According to r²SCAN-L, rocksalt SiTe has a density of electronic states g(E) within roughly 0.2 eV on either side of the Fermi level of 0.221 states/eV per atom and a ⟨v<sub>F</sub>⟩ of 6.625 10⁵ m/s.
According to PET-OMat-S (machine-learned potential), InGa2AlAs4 in I-4 has a ΔE<sub>f</sub> of -0.3 eV/atom.